DFT results

crystal	case	functional	remark	result
amorphous oxide with a metal composition of In:Ga:Zn = 3:2:1	In atom (with a share of the trapped electrons; neighbours O at 2.08, 2.20 and 2.32 Å; nearest metal In at 3.14 Å; 1.65 Å from the defect) at an O vacancy (charge 0; the missing O was bonded to 2 In and 1 Ga; nearest metals In at 1.7 Å, In at 1.8 Å, Ga at 2.4 Å, In at 3.0 Å and Ga at 3.4 Å)	LAK on r2SCAN geometries	such values missed their lab check, which had only other elements; a learned potential made the glass	quadrupole coupling C_Q of ¹¹⁵In -350 MHz; field-gradient asymmetry η 0.85
decomposition of surface-bound BHF to surface-bound BF and hydrogen adatom on W(110)	-	harmonic transition-state theory on rev-vdW-DF2	this method missed its lab check on barriers	log10 of the forward rate constant in s⁻¹ (200 °C) 12.1; log10 of the forward rate constant in s⁻¹ (300 °C) 12.2; log10 of the forward rate constant in s⁻¹ (400 °C) 12.3; log10 of the backward rate constant in s⁻¹ (300 °C, per site at unit coverages) 9.6
bare Cu(111)	reaction benzotriazole → C6H5N3* (with its ring open), 0.88 nm² cell	r2SCAN+rVV10	-	Bader charge of the reacting Cu atom at the transition state 0.20 e
V–I pair (neutral atoms, isolated)	most stable electronic state found, E = 0 for the dissociated atoms	scalar-relativistic Hartree-Fock	not checked against measurements	interaction energy (0.7 Å apart) 648.3 eV; interaction energy (0.8 Å apart) 412.3 eV; interaction energy (0.9 Å apart) 274.3 eV; interaction energy (1 Å apart) 184.9 eV; interaction energy (1.1 Å apart) 123.4 eV; interaction energy (1.2 Å apart) 82.35 eV
AlN(10-10) with NH2 on every surface Al and H on every surface N, one per atom	reaction N-AlMe2* + NH3 + NH3 → N-AlMe(NH2)* + CH4 + NH3 (co-reactant's ligand exchange; following N-H* + AlMe3 → N-AlMe2* + CH4; the grafted Al is bonded to one N and one NH2 of the surface), 0.93 nm² supercell	ωB97M-V//r2SCAN+rVV10	not checked against measurements	co-adsorption energy of both molecules before reaction (negative if bound) -0.77 eV; reaction energy (from the separated reactants to the separated products) -0.52 eV; reaction energy (from the separated reactants to the separated products, at the best site found) -1.10 eV; reaction energy (from the separated reactants to the adsorbed products, before desorption) -1.24 eV; desorption energy of both gaseous products 0.72 eV
polar orthorhombic ZrO2 (space group Pca2_1) with 6.25% of the cations replaced by La and 3.12% by Mo	zero external stress, random alloy modelled by one Zr29La2MoO64 SQS	HSE06	not checked against measurements	mean optical permittivity 4.68
gaseous Ni(NH2)⁻	anion of: amidonickel	ωB97M-V//ωB97X-D3(BJ)	a ground state's spin is unsure	ground-state spin multiplicity 3
a stack of amorphous HfO2 on amorphous SiO2	interface 1	TASK	one small model of the interface; the same calculation in HSE06 missed its lab check	valence band offset (VBM of amorphous HfO2 less that of amorphous SiO2) 0.85 eV; conduction band offset (CBM of amorphous SiO2 less that of amorphous HfO2) 2.33 eV
intermediate in the aqueous oxidation of the Si-Si bond of SiH2(OH)-SiH2CH3 (a cluster model of carbon-doped silicon) by HO2⁻	3 further explicit waters, etchant at 1 mol/L, multistep oxidation; at this point: adduct	B3LYP-D4/C-PCM	-	Si-Si distance (bond to the leaving group) 2.353 Å
one H atom on free-standing graphene with a single C vacancy	-	r2SCAN+rVV10	only between two bound sites, not for getting free; leaving the opening costs more	zero-point correction to the barrier to pass through the sheet from where it lands -0.02 eV
C_Si near the interface of SiO2 with the polar (0001) and (000-1) faces of 4H-SiC	depth 0.8 Å in the 4H-SiC, SiO2 on Si-face (0001), interface 1	r2SCAN	one site in one model; a metastable level in HSE06; includes a wider rearrangement of the stack; its depth differs with its charge; the same calculation in HSE06 missed its lab check	transition level above valence band of 4H-SiC (+2/+1) 0.36 eV; transition level above valence band of 4H-SiC (+1/0) 0.00 eV
gaseous Hf(NMe2)(OEt)	name: (dimethylamido)(ethoxo)hafnium	r2SCAN-D4//ωB97X-D3(BJ)	not checked against measurements	vertical ionization energy 5.85 eV; adiabatic ionization energy 5.46 eV
RuO2H⁺(g) dissociating from its rearranged geometry to Ru(O)H⁺(g) and O(g)	-	ωB97M-V//ωB97X-D3(BJ)	not checked against measurements; unsure, as CCSD(T) disagrees; a ground state's spin is unsure	dissociation energy at 0 K 5.23 eV
loss of H⁺ from [VO(O2)(H2O)4]⁺ to give [VO(O2)(OH)(H2O)3] in water	ligand, in any protonation state: peroxide	ωB97M-V/C-PCM//B3LYP-D4 with no outer waters and a literature proton hydration energy	the same calculation in ωB97M-V/SMD missed its lab check	pKa at 25 °C -2.4
the reaction SiI4* → SiI3* + I* on Si-terminated TaSi2(10-12)	-	RPBE//rev-vdW-DF2	it probably has a faster way to split; the reactant is unbound in this method, so this means little	activation barrier from the adsorbed reactant 0.07 eV
(Sc, F) co-doped anatase TiO2 (1 Sc_Ti + 1 F_O in 8 f.u.)	lowest arrangement found, stress-free, space group Cmm2	PBEsol	not checked against measurements	lowest zone-center optical phonon (24-atom cell, no LO-TO splitting) 64 cm-1; highest zone-center optical phonon (24-atom cell, no LO-TO splitting) 827 cm-1